Simulation summary

MACE-MPA-0 (machine-learned potential) gives InAlNSb (R3m) a wavenumber of the lowest-lying optical phonon at the Brillouin zone centre (negative if imaginary) of 66.81 cm-1.

SCAN predicts that AlAsBN (R3m, no. 160) (-1% [0001] uniaxial strain) has a total energy per atom referenced to zero strain of 1.476 meV per atom and a uniaxial normal stress (compression negative) of -3.740 GPa.